DFT results

Within RPBE//rev-vdW-DF2, the reaction TiCp(NH)Cl2* → Ti(HCl)CpNCl* on N/Ti-terminated TiN(100) (remark: this method puts whole depositions too far uphill) is found to have a reaction energy (each species adsorbed separately) of 2.45 eV.
Al/Rh-terminated RhAl(110): AlH3(N(CH3)3)* -> AlH2(N(CH3)3)* + H* was studied in rev-vdW-DF2 (remark: it probably has a faster way to split), where its Al-H distance in the transition state (breaking bond) equals 2.53 Å, its magnitude of the transition state's imaginary frequency (rigid slab) equals 357 cm-1, its net Bader charge on the adsorbate in the transition state equals 0.68 e and its zero-point correction to the forward barrier equals -0.05 eV.
the Σ3 (0001) twin boundary in corundum Al2O3 was studied in GGA-PBEsol (remark: from thin grains and few k-points, so it can be tenths of an eV off), where its highest occupied level relative to the bulk valence band maximum equals 0.15 eV and its lowest empty level relative to the bulk conduction band minimum equals -0.09 eV.
interstitial O in a stack of amorphous SiO2 between Mo(110) electrodes with 1.8 more O per nm² (in the electrode, 3.3 Å from interface 1, 8.9×10¹³ cm⁻²) was studied in LAK (remark: one site in one model; includes a wider rearrangement of the stack; only its sign was checked against measurements), where its shift of the electron barrier (positive if the effective work function rises) equals -0.06 eV.
wurtzite Zn0.67Mg0.33O with Ca on 4.17% of the cation sites (stress-free, one quasi-random Zn30Mg16Ca2O48 cell) was studied in LDA (remark: not checked against measurements), where its static permittivity perpendicular to c (at fixed strain) equals 7.50 and its static permittivity along c (at fixed strain) equals 8.61.
imidazole adsorbed on hydroxylated monoclinic ZrO2(-111), with 4.5 bridging OH per nm² (coverage 0.75 per nm², intact) was studied in r2SCAN+rVV10 (remark: not checked against measurements), where its adsorption energy (negative if bound) equals -1.33 eV.
Within r2SCAN+rVV10, (2,4-dimethylpentadienyl)(ethylcyclopentadienyl)ruthenium adsorbed on a full inhibitor layer of acetylacetone (enol) (bound by Hacac → C5H7O2* + ½ H2; 2.5 per nm²), less one molecule per cell, on clean Ru(0001) (in-plane cell area 1.57 nm²) is found to have a shortest distance from the molecule's H to the surface's Ru of 2.50 Å, a height of the precursor's Ru above the undisturbed layer's top heavy atom of 2.5 Å and a net Bader charge of the adsorbed molecule of -0.02 e.
W in an interstitial position in wurtzite gallium mononitride (spin state with total moment 0 μB for defect charge +6 and 1 μB for defect charge +5, metastable form of the defect at charge +5) was studied in HSE (remark: the same atoms are lower as another defect; an unsure charge correction), where its transition level above valence band (+6/+5) equals 0.32 eV and its transition level below conduction band (+6/+5) equals 2.90 eV.
Within LAK with a full core hole on r2SCAN geometries, an O atom (neighbours Zn at 1.85 Å (which has 3 O), Zn at 1.91 Å (4 O), In at 2.08 Å (6 O)) in amorphous InGaZnO4 of low density (4.75 g/cm³) (defect-free, quenched sample 2, 1 eV broadening, energy scale calibrated to ZnO's measured peak) (remark: such values missed their lab check; a learned potential made the glass) is found to have an onset of the O K-edge absorption (where the cross-section reaches 0.25 Mb) of 531.15 eV, a centroid of the O K-edge absorption (over 528 to 548 eV) of 538.33 eV, a peak energy of the O K-edge absorption (1st of 2 peaks) of 533.9 eV and a peak energy of the O K-edge absorption (2nd of 2 peaks) of 540.1 eV.
Within ωB97M-V//ωB97X-D3(BJ), the gas-phase dissociation AlMe2(OAc)⁺ → AlMe2⁺ + OAc (remark: not checked against measurements) is found to have a dissociation energy at 0 K of 3.30 eV.
Within PW6B95-D3(BJ)//ωB97X-D3(BJ), the reactant complex of the gas-phase oxidative addition RhCl(CO) + NH3 → RhH(NH2)Cl(CO) (triplet) (remark: not checked against measurements) is found to have an enthalpy at 298 K relative to the separated reactants of -83.6 kJ/mol.
Within r2SCAN + Boltzmann transport with a constant mean free path, IrSn2 (Fm-3m) (at the r2SCAN equilibrium geometry) (remark: not checked against measurements) is found to have a transverse orbital magnetoresistance Δρ/ρ (averaged over three axes, with field times mean free path at 100 T nm) of 1.3 %, a transverse orbital magnetoresistance Δρ/ρ (averaged over three axes, with field times mean free path at 1000 T nm) of 23 %, a longitudinal orbital magnetoresistance Δρ/ρ (averaged over three axes, with field times mean free path at 100 T nm) of 1.1 % and a longitudinal orbital magnetoresistance Δρ/ρ (averaged over three axes, with field times mean free path at 1000 T nm) of 20 %.
polar orthorhombic (Pca21) Hf0.5Zr0.5O2 with Co on 3.12% of the cation sites and compensating vacancies on 1.56% of the O sites (stress-free, one quasi-random Zr16Hf15CoO63 cell, single domain, axis 1 the long one and 3 along the polarization as counted from fluorite) was studied in r²SCAN (remark: not checked against measurements), where its piezoelectric constant d33 equals -1.4 pm/V, its piezoelectric constant d31 equals -3.6 pm/V, its piezoelectric constant d32 equals -2.6 pm/V, its piezoelectric constant d15 equals -3.6 pm/V, its piezoelectric constant d24 equals 7.8 pm/V and its piezoelectric constant d33,f of a clamped film (along c) equals -3.23 pm/V.
the aqueous cleavage of the Zn-O bond of Zn(OH)(H2O)2-OZn(OH)(H2O)2 (a cluster model of an oxide of In, Ga, Zn or Sn, such as IGZO or ITO) by two HF (3 additional explicit water molecules, 1 M preassociated etchant, incoming ligand binds to the metal first) was studied in ωB97M-V/C-PCM//B3LYP-D4 (remark: this method missed its lab check; includes the metal's uptake of water; the metal may hold too few waters; forms with a further bridge, which can be much lower, were left out), where its Gibbs energy of the product complex relative to the separated reactants (25 °C) equals -56.0 kJ/mol.
Within r2SCAN+rVV10, As-doped wurtzite Al0.75Sc0.25N (8.33% anion substitution) (zero stress, one Al36Sc12N44As4 special quasirandom structure (SQS)) (remark: this method missed its lab check) is found to have an optical permittivity perpendicular to c of 5.45 and an optical permittivity along c of 5.90.
Within r2SCAN+rVV10, P42/nmc-phase ZrO2 whose cation sites are 6.25% Fe and whose O sites are 1.56% vacant, the vacancies compensating the dopant (zero stress, one Zr30Fe2O63 special quasirandom structure (SQS)) (remark: not checked against measurements) is found to have a shortest edge of the pseudocubic cell of 5.076 Å, a middle edge of the pseudocubic cell of 5.078 Å and a longest edge of the pseudocubic cell of 5.186 Å.
Al(MeCp) adsorbed on Al/Sc-terminated Al3Sc(111) was studied in rev-vdW-DF2, where its shortest bond from adsorbate Al to surface Al equals 2.69 Å, its longest Al-C bond length within the adsorbate equals 2.29 Å and its longest C-C bond length within the adsorbate equals 1.50 Å.
An O atom (bonded to 2 In and 2 Zn at 1.90 to 2.25 Å) in amorphous indium gallium zinc oxide with an atomic ratio of In:Ga:Zn = 2:1:1 (no defects, quench #7) was studied in r²SCAN (remark: such values missed their lab check; a learned potential made the glass; the sign means little, as η is near 1), where its quadrupole coupling C_Q of ¹⁷O equals 1.39 MHz and its field-gradient asymmetry η equals 0.97.
An O atom (neighbours Zn at 1.95 Å (which has 5 O), Zn at 2.04 Å (5 O), In at 2.15 Å (5 O), In at 2.27 Å (5 O); 2.74 Å from the defect) at interstitial H (charge -1; as H on metal; nearest metals In at 1.8 Å, Zn at 2.2 Å, Zn at 2.5 Å, Zn at 3.2 Å and In at 3.3 Å) in amorphous indium gallium zinc oxide with an atomic ratio of In:Ga:Zn = 5:1:6 was studied in HSE06 ΔSCF on r2SCAN geometries (remark: not checked against measurements; a learned potential made the glass; usually not the lowest form at this charge; without the cell's charged background, about 0.2 eV higher per unit of positive charge), where its core-level O 1s binding-energy shift (relative to its element's mean in the defect-free film) equals -0.77 eV.
Within HSE06 (relaxed in HSE06), oxygen vacancy in amorphous mixed Ga–Zn oxide, metal ratio Ga:Zn = 2:1 (168-atom cell, configuration 3) (remark: a learned potential made the glass; not checked against measurements; the RPA puts such levels lower in energy) is found to have a transition level below conduction band (+2/0, between each charge's most stable site) of 0.10 eV.
Within B2GP-PLYP-D3(BJ)//ωB97X-D3(BJ), the gas-phase dissociative electron attachment e⁻ + Al(tBu)2 → Al(tBu) + tBu⁻ (remark: not checked against measurements) is found to have a thermochemical threshold energy at 0 K of 1.47 eV.
Within ωB97M-V//ωB97X-D3(BJ), the dissociation of TiClBr3⁻ into TiBr3⁻ and Cl in the gas phase (remark: not checked against measurements; unsure, as CCSD(T) disagrees) is found to have a dissociation energy at 0 K of 4.40 eV.
Within r2SCAN+rVV10//rev-vdW-DF2, the reaction Rh(acac)* → Rh* + acac* on Si-terminated MnP-type RhSi(011) (axes b < a < c) (acac: acetylacetonate) (remark: this method puts whole depositions too far uphill) is found to have a reaction energy (each species adsorbed separately) of 0.84 eV.
Mo in an interstitial position in baddeleyite-type hafnium(IV) oxide (charge +1, spin 1/2, about C1 symmetry, nucleus: Hf with 7 O at 2.04 to 2.26 Å, 4.93 Å from the atom with the most spin) was studied in PBEsol on HSE06 geometries (remark: hardly checked against measurements for such a metal; the isotropic part lacks core polarization), where its isotropic ¹⁷⁷Hf hyperfine coupling a equals 18.2 MHz and its axial ¹⁷⁷Hf hyperfine coupling b (A∥ = a + 2b) equals 1.11 MHz.
O2 adsorbed on Cl-precovered Rh(111) with 4.0 Cl atoms per nm² (slab cell with a surface area of 1.01 nm²) was studied in rev-vdW-DF2, where its net Bader charge on the adsorbate equals -0.64 e, its work function change on adsorption equals 0.28 eV and its highest harmonic wavenumber of the adsorbate equals 795 cm-1.
One triplet O2 molecule in glassy SiO2 (at the critical doorway of a single cell, a ring made of 7 Si and 7 O, centred 2.1 Å from the nearest atom in the unperturbed glass structure, O–O closest approach of 2.59 Å) was studied in r2SCAN+rVV10 (remark: not checked against measurements; a learned potential made the glass; the search can miss sites where the gas takes an electron or reacts), where its barrier to permeation (highest point of the easiest path through the glass, relative to the free gas) equals 0.44 eV, its barrier to diffusion (highest point of the easiest path through the glass, relative to the lowest site) equals 0.75 eV and its zero-point correction to the barrier to permeation equals 0.05 eV.
Within r2SCAN+rVV10//rev-vdW-DF2, the CCHCC* → CHC* + C2* reaction on silicon-terminated PtSi(011) (axes b < a < c) (remark: the same calculation in rev-vdW-DF2 missed its lab check) is found to have an activation barrier from the adsorbed reactant of 2.14 eV.
C in an interstitial position in rhombohedral yttrium oxide fluoride (R-3m) was studied in r2SCAN with HSE06 band edges (remark: a lower state may be missing), where its zero phonon line (electron capture at charge +2) equals 3.56 eV, its relaxation energy (electron capture at charge +2) equals 1.47 eV, its mean phonon energy (electron capture at charge +2) equals 78 meV, its lower bound on the Huang Rhys factor (electron capture at charge +2) equals 18.9, its classical barrier to nonradiative capture (electron capture at charge +2) equals 0.74 eV and its emission width at 300 K (electron capture at charge +2) equals 0.84 eV.
the (1 1 10)[1-10] STGB in C11b MoSi2 was studied in r²SCAN, where its radius of the largest interstitial hole, to the nearest nucleus equals 2.09 Å.
Within PBEsol on r2SCAN+rVV10 geometries, F on the O sublattice at the 180° domain boundary on (010) in polar orthorhombic HfO2 (Pca2_1, No. 29) (Pbca-like wall, tetragonal mode reversed, polar layers in registry, charge state +1, defect at (0.25, 0.75, 0.25) in the nonpolar parent cell, 3-fold coordinated O site, one defect per 53 Å² of wall, wall motion with O passing through the cation plane) (remark: not checked against measurements; uncorrected for its images' field, which can attract the wall) is found to have a barrier for the wall to step through the defect (easier direction) of 0.840 eV, a barrier for the wall to step through the defect (harder direction) of 0.901 eV, a highest overall climb for the wall to pass the defect (easier direction) of 0.921 eV and a highest overall climb for the wall to pass the defect (harder direction) of 0.922 eV.
The nearest metal to an H on metal at an O vacancy holding one H (charge +1) in amorphous In-Ga-Zn oxide (In:Ga:Zn = 2:3:1) was studied in HSE06 ΔSCF on r2SCAN geometries (remark: not checked against measurements; a learned potential made the glass; some sites include a lasting rearrangement of the glass), where its scatter (1σ) of the core-level Ga 2p binding-energy shift (over 6 sites where that is Ga) equals 0.17 eV.
An O atom (bonded to 1 Ga and 3 Zn; 3.74 Å from the defect) at interstitial H (charge +1; as a hydroxyl; nearest metals Zn at 2.3 Å, Zn at 2.5 Å, Zn at 2.5 Å, In at 2.6 Å and Ga at 2.7 Å) in amorphous In-Ga-Zn oxide (In:Ga:Zn = 1:1:4) was studied in r²SCAN (remark: not checked against measurements; a learned potential made the glass; without the cell's charged background, about 0.2 eV higher per unit of positive charge; with the core hole its sign may differ), where its initial-state O 1s binding-energy shift (relative to its element's mean in the defect-free film) equals -0.22 eV and its initial-state O 1s binding-energy shift (relative to the same atom without the defect) equals -0.10 eV.